We ran LAK + Boltzmann transport with a constant relaxation time on TlHg (Pm3̄m, cubic) (relaxed using the r2SCAN functional) (remark: the same calculation in r2SCAN missed its lab check on Hall coefficients for a constant mean free path) and found that its ordinary weak-field Hall coefficient at 295 K (negative if electron-like) is -2.37 ×10⁻¹⁰ m³/C.
When antiperovskite TlSc₃C (relaxed using the r2SCAN functional) is calculated with r2SCAN + SOC + Boltzmann transport with a constant mean free path (remark: the same calculation in r2SCAN missed its lab check; its Fermi surface is small, so slight doping could change this greatly), the ordinary weak-field Hall coefficient at 295 K (negative if electron-like) is -123 ×10⁻¹⁰ m³/C.
When SnCuZr (Pnma, orthorhombic) (geometry optimized at the r²SCAN level, axis convention b < a < c) is calculated with PBEsol + Boltzmann transport with a constant relaxation time (remark: the same calculation in r2SCAN missed its lab check on Hall coefficients for a constant mean free path; so anisotropic that a polycrystal's value can lie far from the mean), the ordinary weak-field Hall coefficient at 295 K (negative if electron-like) (field along a) is 15.7 ×10⁻¹⁰ m³/C, the ordinary weak-field Hall coefficient at 295 K (negative if electron-like) (field along b) is 3.34 ×10⁻¹⁰ m³/C, the ordinary weak-field Hall coefficient at 295 K (negative if electron-like) (field along c) is -1.28 ×10⁻¹⁰ m³/C and the ordinary weak-field Hall coefficient at 295 K (negative if electron-like) (averaged over directions) is 5.93 ×10⁻¹⁰ m³/C.
We ran LAK + Boltzmann transport with a constant relaxation time on ScGe2 (Cmcm) (r2SCAN structure, axes c < a < b) (remark: the same calculation in r2SCAN missed its lab check on Hall coefficients for a constant mean free path; a component's sign depends on the scattering that is assumed; so anisotropic that a polycrystal's value can lie far from the mean) and found that its ordinary weak-field Hall coefficient at 295 K (negative if electron-like) (field along a) is 0.202 ×10⁻¹⁰ m³/C, its ordinary weak-field Hall coefficient at 295 K (negative if electron-like) (field along b) is -0.314 ×10⁻¹⁰ m³/C, its ordinary weak-field Hall coefficient at 295 K (negative if electron-like) (field along c) is 1.69 ×10⁻¹⁰ m³/C and its ordinary weak-field Hall coefficient at 295 K (negative if electron-like) (averaged over directions) is 0.525 ×10⁻¹⁰ m³/C.
We ran HSE06 + Boltzmann transport with a constant mean free path on elemental magnesium (I4/mmm, tetragonal) (relaxed using the r2SCAN functional) (remark: the same calculation in r2SCAN missed its lab check; in the main functional it relaxed into a higher symmetry; the lattice has imaginary phonons at 295 K in one or more functionals) and found that its ordinary weak-field Hall coefficient at 295 K (negative if electron-like) (field along a) is -0.337 ×10⁻¹⁰ m³/C, its ordinary weak-field Hall coefficient at 295 K (negative if electron-like) (field along c) is -0.340 ×10⁻¹⁰ m³/C and its ordinary weak-field Hall coefficient at 295 K (negative if electron-like) (averaged over directions) is -0.338 ×10⁻¹⁰ m³/C.
When rock-salt LuS (Fm-3m) (r2SCAN structure) is calculated with r2SCAN + SOC + Boltzmann transport with a constant mean free path (remark: the same calculation in r2SCAN missed its lab check), the ordinary weak-field Hall coefficient at 295 K (negative if electron-like) is -1.84 ×10⁻¹⁰ m³/C.
We ran r2SCAN + Boltzmann transport with a constant relaxation time on CaBe2Ge2-type Pt₂LaGe₂ (relaxed using the r2SCAN functional) (remark: this method missed its lab check on Hall coefficients for a constant mean free path; so anisotropic that a polycrystal's value can lie far from the mean) and found that its ordinary weak-field Hall coefficient at 295 K (negative if electron-like) (field along a) is 3.40 ×10⁻¹⁰ m³/C, its ordinary weak-field Hall coefficient at 295 K (negative if electron-like) (field along c) is -1.08 ×10⁻¹⁰ m³/C and its ordinary weak-field Hall coefficient at 295 K (negative if electron-like) (averaged over directions) is 1.91 ×10⁻¹⁰ m³/C.
We ran HSE06 + Boltzmann transport with a constant mean free path on Ga₂Nb₃ (P4/mbm, tetragonal) (relaxed using the r2SCAN functional) (remark: the same calculation in r2SCAN missed its lab check; so anisotropic that a polycrystal's value can lie far from the mean) and found that its ordinary weak-field Hall coefficient at 295 K (negative if electron-like) (field along a) is 6.29 ×10⁻¹⁰ m³/C, its ordinary weak-field Hall coefficient at 295 K (negative if electron-like) (field along c) is -3.77 ×10⁻¹⁰ m³/C and its ordinary weak-field Hall coefficient at 295 K (negative if electron-like) (averaged over directions) is 2.93 ×10⁻¹⁰ m³/C.
When Nb5Pd4As4 (I4/m) (r2SCAN structure) is calculated with HSE06 + Boltzmann transport with a constant relaxation time (remark: the same calculation in r2SCAN missed its lab check on Hall coefficients for a constant mean free path), the ordinary weak-field Hall coefficient at 295 K (negative if electron-like) (field along a) is 1.15 ×10⁻¹⁰ m³/C, the ordinary weak-field Hall coefficient at 295 K (negative if electron-like) (field along c) is 15.8 ×10⁻¹⁰ m³/C and the ordinary weak-field Hall coefficient at 295 K (negative if electron-like) (averaged over directions) is 6.03 ×10⁻¹⁰ m³/C.
We ran RPBE + Boltzmann transport with electron-phonon scattering on Pd3Pb (Pm-3m) (remark: the same calculation in r2SCAN missed its lab check on Hall coefficients for a constant mean free path) and found that its ordinary weak-field Hall coefficient at 295 K (negative if electron-like) is 28.8 ×10⁻¹⁰ m³/C and its phonon-limited Hall mobility at 295 K is 94 cm²/(V s).
We ran LAK + Boltzmann transport with a constant relaxation time on Mo5Ge3C (P63/mcm) (r2SCAN structure) (remark: the same calculation in r2SCAN missed its lab check on Hall coefficients for a constant mean free path; so anisotropic that a polycrystal's value can lie far from the mean) and found that its ordinary weak-field Hall coefficient at 295 K (negative if electron-like) (field along a) is 0.471 ×10⁻¹⁰ m³/C, its ordinary weak-field Hall coefficient at 295 K (negative if electron-like) (field along c) is -3.80 ×10⁻¹⁰ m³/C and its ordinary weak-field Hall coefficient at 295 K (negative if electron-like) (averaged over directions) is -0.952 ×10⁻¹⁰ m³/C.
When SnPdCa (Pnma, orthorhombic) (geometry optimized at the r²SCAN level, axis convention b < a < c) is calculated with PBEsol + Boltzmann transport with a constant relaxation time (remark: the same calculation in r2SCAN missed its lab check on Hall coefficients for a constant mean free path), the ordinary weak-field Hall coefficient at 295 K (negative if electron-like) (field along a) is 2.03 ×10⁻¹⁰ m³/C, the ordinary weak-field Hall coefficient at 295 K (negative if electron-like) (field along b) is -2.64 ×10⁻¹⁰ m³/C, the ordinary weak-field Hall coefficient at 295 K (negative if electron-like) (field along c) is -2.11 ×10⁻¹⁰ m³/C and the ordinary weak-field Hall coefficient at 295 K (negative if electron-like) (averaged over directions) is -0.908 ×10⁻¹⁰ m³/C.
When YCBr (C2/m, monoclinic) (geometry optimized at the r²SCAN level, axis convention b < a < c) is calculated with r2SCAN + Boltzmann transport with a constant mean free path (remark: this method missed its lab check; without dispersion, so weakly bound layers or chains may lie too far apart; so anisotropic that a polycrystal's value can lie far from the mean; numerically unsure, as it hardly conducts in one direction), the ordinary weak-field Hall coefficient at 295 K (negative if electron-like) (averaged over directions) is -5.00 ×10⁻¹⁰ m³/C.
When SnNi₂Hf₂ (P4/mbm, tetragonal) (relaxed using the r2SCAN functional) is calculated with PBEsol + Boltzmann transport with a constant mean free path (remark: the same calculation in r2SCAN missed its lab check; so anisotropic that a polycrystal's value can lie far from the mean), the ordinary weak-field Hall coefficient at 295 K (negative if electron-like) (field along a) is 0.278 ×10⁻¹⁰ m³/C, the ordinary weak-field Hall coefficient at 295 K (negative if electron-like) (field along c) is 8.12 ×10⁻¹⁰ m³/C and the ordinary weak-field Hall coefficient at 295 K (negative if electron-like) (averaged over directions) is 2.89 ×10⁻¹⁰ m³/C.
When PdSn3 (Cmce) (r2SCAN structure, axes b < c < a) is calculated with r2SCAN + Boltzmann transport with a constant mean free path (remark: this method missed its lab check; the bands' parts of the mean Hall coefficient nearly cancel, so unequal scattering could change even its sign), the ordinary weak-field Hall coefficient at 295 K (negative if electron-like) (field along a) is -5.09 ×10⁻¹⁰ m³/C, the ordinary weak-field Hall coefficient at 295 K (negative if electron-like) (field along b) is 2.80 ×10⁻¹⁰ m³/C, the ordinary weak-field Hall coefficient at 295 K (negative if electron-like) (field along c) is -1.91 ×10⁻¹⁰ m³/C and the ordinary weak-field Hall coefficient at 295 K (negative if electron-like) (averaged over directions) is -1.40 ×10⁻¹⁰ m³/C.
When GaZr₂ (I4/mcm, tetragonal) (relaxed using the r2SCAN functional) is calculated with HSE06 + Boltzmann transport with a constant relaxation time (remark: the same calculation in r2SCAN missed its lab check on Hall coefficients for a constant mean free path), the ordinary weak-field Hall coefficient at 295 K (negative if electron-like) (field along a) is 0.994 ×10⁻¹⁰ m³/C, the ordinary weak-field Hall coefficient at 295 K (negative if electron-like) (field along c) is 4.53 ×10⁻¹⁰ m³/C and the ordinary weak-field Hall coefficient at 295 K (negative if electron-like) (averaged over directions) is 2.17 ×10⁻¹⁰ m³/C.
We ran r2SCAN + SOC + Boltzmann transport with a constant relaxation time on Nd2CuO4-type PdLa₂O₄ (relaxed using the r2SCAN functional) (remark: the same calculation in r2SCAN missed its lab check on Hall coefficients for a constant mean free path; it has a gap, or nearly one, in some functional, so may be no metal; the mean Hall coefficient's sign depends on the scattering that is assumed; may not be converged; so anisotropic that a polycrystal's value can lie far from the mean; numerically unsure, as it hardly conducts in one direction) and found that its ordinary weak-field Hall coefficient at 295 K (negative if electron-like) (field along a) is -0.239 ×10⁻¹⁰ m³/C, its ordinary weak-field Hall coefficient at 295 K (negative if electron-like) (field along c) is -35.7 ×10⁻¹⁰ m³/C and its ordinary weak-field Hall coefficient at 295 K (negative if electron-like) (averaged over directions) is -12.1 ×10⁻¹⁰ m³/C.
We ran HSE06 + Boltzmann transport with a constant relaxation time on Mo₂Lu₂C₃ (C2/m, monoclinic) (crystal structure from r²SCAN, cell edges b, c, a in order of increasing length) (remark: the same calculation in r2SCAN missed its lab check on Hall coefficients for a constant mean free path; the mean Hall coefficient's sign depends on the scattering that is assumed; so anisotropic that a polycrystal's value can lie far from the mean) and found that its ordinary weak-field Hall coefficient at 295 K (negative if electron-like) (averaged over directions) is -4.58 ×10⁻¹⁰ m³/C.
When InZrPt₂ (Fm3̄m, cubic) (relaxed using the r2SCAN functional) is calculated with HSE06 + Boltzmann transport with a constant mean free path (remark: the same calculation in r2SCAN missed its lab check; the lattice has imaginary phonons at 295 K in one or more functionals), the ordinary weak-field Hall coefficient at 295 K (negative if electron-like) is 0.066 ×10⁻¹⁰ m³/C.
When B2 AgLi (relaxed using the r2SCAN functional) is calculated with LAK + Boltzmann transport with a constant relaxation time (remark: the same calculation in r2SCAN missed its lab check on Hall coefficients for a constant mean free path), the ordinary weak-field Hall coefficient at 295 K (negative if electron-like) is -0.684 ×10⁻¹⁰ m³/C.
We ran HSE06 + Boltzmann transport with a constant relaxation time on NiW₂B₂ (Immm, orthorhombic) (structure optimized with r2SCAN, axes chosen so that c > b > a) (remark: the same calculation in r2SCAN missed its lab check on Hall coefficients for a constant mean free path) and found that its ordinary weak-field Hall coefficient at 295 K (negative if electron-like) (field along a) is 10.5 ×10⁻¹⁰ m³/C, its ordinary weak-field Hall coefficient at 295 K (negative if electron-like) (field along b) is -5.47 ×10⁻¹⁰ m³/C, its ordinary weak-field Hall coefficient at 295 K (negative if electron-like) (field along c) is 5.29 ×10⁻¹⁰ m³/C and its ordinary weak-field Hall coefficient at 295 K (negative if electron-like) (averaged over directions) is 3.45 ×10⁻¹⁰ m³/C.
We ran r2SCAN + Boltzmann transport with a constant mean free path on MnP-type platinum monogermanide (Pnma, orthorhombic) (geometry optimized at the r²SCAN level, axis convention b < a < c) (remark: this method missed its lab check; the mean Hall coefficient's sign depends on the scattering that is assumed; the bands' parts of the mean Hall coefficient nearly cancel, so unequal scattering could change even its sign) and found that its ordinary weak-field Hall coefficient at 295 K (negative if electron-like) (field along a) is -0.009 ×10⁻¹⁰ m³/C, its ordinary weak-field Hall coefficient at 295 K (negative if electron-like) (field along b) is -3.15 ×10⁻¹⁰ m³/C, its ordinary weak-field Hall coefficient at 295 K (negative if electron-like) (field along c) is 0.108 ×10⁻¹⁰ m³/C and its ordinary weak-field Hall coefficient at 295 K (negative if electron-like) (averaged over directions) is -1.02 ×10⁻¹⁰ m³/C.
We ran HSE06 + Boltzmann transport with a constant relaxation time on L12 TaRh3 (Pm-3m) (r2SCAN structure) (remark: the same calculation in r2SCAN missed its lab check on Hall coefficients for a constant mean free path) and found that its ordinary weak-field Hall coefficient at 295 K (negative if electron-like) is 3.20 ×10⁻¹⁰ m³/C.
We ran HSE06 + Boltzmann transport with a constant relaxation time on ZnHf₅Sb₃ (P6₃/mcm, hexagonal) (relaxed using the r2SCAN functional) (remark: the same calculation in r2SCAN missed its lab check on Hall coefficients for a constant mean free path) and found that its ordinary weak-field Hall coefficient at 295 K (negative if electron-like) (field along a) is 7.26 ×10⁻¹⁰ m³/C, its ordinary weak-field Hall coefficient at 295 K (negative if electron-like) (field along c) is -17.3 ×10⁻¹⁰ m³/C and its ordinary weak-field Hall coefficient at 295 K (negative if electron-like) (averaged over directions) is -0.944 ×10⁻¹⁰ m³/C.
When Ga₂MgSc₂ (P4/mbm, tetragonal) (relaxed using the r2SCAN functional) is calculated with r2SCAN + Boltzmann transport with a constant mean free path (remark: this method missed its lab check; the bands' parts of the mean Hall coefficient nearly cancel, so unequal scattering could change even its sign), the ordinary weak-field Hall coefficient at 295 K (negative if electron-like) (field along a) is 2.80 ×10⁻¹⁰ m³/C, the ordinary weak-field Hall coefficient at 295 K (negative if electron-like) (field along c) is -5.37 ×10⁻¹⁰ m³/C and the ordinary weak-field Hall coefficient at 295 K (negative if electron-like) (averaged over directions) is 0.077 ×10⁻¹⁰ m³/C.
When NbPtSi (Pnma) (r2SCAN structure, axes b < a < c) is calculated with r2SCAN + Boltzmann transport with a constant mean free path (remark: this method missed its lab check; the bands' parts of the mean Hall coefficient nearly cancel, so unequal scattering could change even its sign), the ordinary weak-field Hall coefficient at 295 K (negative if electron-like) (field along a) is -2.62 ×10⁻¹⁰ m³/C, the ordinary weak-field Hall coefficient at 295 K (negative if electron-like) (field along b) is -7.52 ×10⁻¹⁰ m³/C, the ordinary weak-field Hall coefficient at 295 K (negative if electron-like) (field along c) is 0.386 ×10⁻¹⁰ m³/C and the ordinary weak-field Hall coefficient at 295 K (negative if electron-like) (averaged over directions) is -3.25 ×10⁻¹⁰ m³/C.
When Ni₄Ti₃ (R3̄, rhombohedral) (relaxed using the r2SCAN functional) is calculated with HSE06 + Boltzmann transport with a constant mean free path (remark: the same calculation in r2SCAN missed its lab check), the ordinary weak-field Hall coefficient at 295 K (negative if electron-like) (field along a) is 3.00 ×10⁻¹⁰ m³/C, the ordinary weak-field Hall coefficient at 295 K (negative if electron-like) (field along c) is 3.15 ×10⁻¹⁰ m³/C and the ordinary weak-field Hall coefficient at 295 K (negative if electron-like) (averaged over directions) is 3.05 ×10⁻¹⁰ m³/C.
When ScNiAl₂ (Cmcm, orthorhombic) (a < c < b) is calculated with r2SCAN + Boltzmann transport with electron-phonon scattering (remark: this method missed its lab check on Hall coefficients for a constant mean free path; so anisotropic that a polycrystal's value can lie far from the mean), the ordinary weak-field Hall coefficient at 295 K (negative if electron-like) (field along a) is -0.103 ×10⁻¹⁰ m³/C, the ordinary weak-field Hall coefficient at 295 K (negative if electron-like) (field along b) is 2.39 ×10⁻¹⁰ m³/C, the ordinary weak-field Hall coefficient at 295 K (negative if electron-like) (field along c) is 2.33 ×10⁻¹⁰ m³/C, the ordinary weak-field Hall coefficient at 295 K (negative if electron-like) (averaged over directions) is 1.54 ×10⁻¹⁰ m³/C and the phonon-limited Hall mobility at 295 K (from the means over directions) is 9.1 cm²/(V s).
We ran PBEsol + Boltzmann transport with a constant relaxation time on Al₁₂W (Im3̄, cubic) (relaxed using the r2SCAN functional) (remark: the same calculation in r2SCAN missed its lab check on Hall coefficients for a constant mean free path) and found that its ordinary weak-field Hall coefficient at 295 K (negative if electron-like) is -5.67 ×10⁻¹⁰ m³/C.
We ran LAK + Boltzmann transport with a constant relaxation time on SrPtSi (P213) (r2SCAN structure) (remark: the same calculation in r2SCAN missed its lab check on Hall coefficients for a constant mean free path) and found that its ordinary weak-field Hall coefficient at 295 K (negative if electron-like) is 12.2 ×10⁻¹⁰ m³/C.
We ran HSE06 + Boltzmann transport with a constant mean free path on PdBa (Cmcm, orthorhombic) (geometry optimized at the r²SCAN level, axis convention a < c < b) (remark: the same calculation in r2SCAN missed its lab check; this method found a gap on its coarse mesh, which may be false; the mean Hall coefficient's sign depends on the scattering that is assumed; so anisotropic that a polycrystal's value can lie far from the mean) and found that its ordinary weak-field Hall coefficient at 295 K (negative if electron-like) (field along a) is 11.9 ×10⁻¹⁰ m³/C, its ordinary weak-field Hall coefficient at 295 K (negative if electron-like) (field along b) is 66.7 ×10⁻¹⁰ m³/C, its ordinary weak-field Hall coefficient at 295 K (negative if electron-like) (field along c) is -124 ×10⁻¹⁰ m³/C and its ordinary weak-field Hall coefficient at 295 K (negative if electron-like) (averaged over directions) is -15.1 ×10⁻¹⁰ m³/C.
When RuScSi (Pnma, orthorhombic) (geometry optimized at the r²SCAN level, axis convention b < a < c) is calculated with PBEsol + Boltzmann transport with a constant mean free path (remark: the same calculation in r2SCAN missed its lab check; so anisotropic that a polycrystal's value can lie far from the mean), the ordinary weak-field Hall coefficient at 295 K (negative if electron-like) (field along a) is 3.30 ×10⁻¹⁰ m³/C, the ordinary weak-field Hall coefficient at 295 K (negative if electron-like) (field along b) is 3.72 ×10⁻¹⁰ m³/C, the ordinary weak-field Hall coefficient at 295 K (negative if electron-like) (field along c) is 4.75 ×10⁻¹⁰ m³/C and the ordinary weak-field Hall coefficient at 295 K (negative if electron-like) (averaged over directions) is 3.92 ×10⁻¹⁰ m³/C.